## monoclinic Ca2Zr3O8 in C2/m
harmonic phonons in HSE06 (as a correction to r2SCAN's) results
HSE06 rms displacement of Zr along one axis at 298 K: 0.07 Å
HSE06 Zr-projected mean phonon frequency: 229 cm^-1

## rhombohedral NaBiSe2 in R-3m
r2SCAN+rVV10 results
E_f: -0.86 eV/atom

## SrNi2(PO4)2·2H2O in C2/m
r2SCAN+U results
net magnetization: 0.00 μB/atom

## tetragonal La2ZnO4 in P4_2/ncm, temperature: 900, bands: hse06, carriers: electrons, doping: 19
perturbation theory (r2SCAN) results
ε∞ (AMSET input): 4.7

## monoclinic GaGeO3(110) surface in C2/c
r²SCAN results
surface energy γ: 0.20 J/m^2

## hexagonal La4MgSi3O13 in P6_3
r²SCAN results
r2SCAN-BTE phonon thermal conductivity at room temperature, maximised over all directions: 1.78 W/m·K

## monoclinic RbAgHfTe3 in P2_1/m
r²SCAN results
r2SCAN-BTE phonon thermal conductivity at room temperature, maximised over all directions: 1.43 W/m·K
fraction of bulk lattice thermal conductivity retained at a grain size of 50 nm at room temperature (r2SCAN): 65.5 %

## MgCdZn2Te4 in I-4
HSE results
calculated direct band gap: 2.25 eV